gaseous IrCl3, at 10 Pa with 100 Pa N$_{2}$ as the bath gas
functional: unimolecular rate theory on ωB97M(2)//PBE0-D3(BJ)
remark: the same calculation in ωB97M-V missed its lab check on main-group rates; the vapour is mostly oligomers, which may decompose faster; faster routes may be missing; spin-orbit coupling is treated only roughly
log10 of the upper limit to the total single-step unimolecular decomposition rate via monomers in s⁻¹ at 100 °C: -31.3
log10 of the upper limit to the total single-step unimolecular decomposition rate via monomers in s⁻¹ at 200 °C: -20.6
log10 of the upper limit to the total single-step unimolecular decomposition rate via monomers in s⁻¹ at 300 °C: -13.8
log10 of the upper limit to the total single-step unimolecular decomposition rate via monomers in s⁻¹ at 400 °C: -9.1
temperature at which an upper bound on the total one-step unimolecular decomposition rate by way of monomers reaches 0.01 s⁻¹: 665 °C